We ran HSE06+D3 on ZrPt2S6 (C2/m, No. 12) and found that its computed band gap Eg is 1.86 eV.

When Hf6Fe5Ni (Immm) is calculated with SevenNet-0 (machine-learned potential) (remark: doubtful: it relaxed to a cell whose proportions differ from the given one's by over 8%), the volume per atom is 15.6 Å3/atom.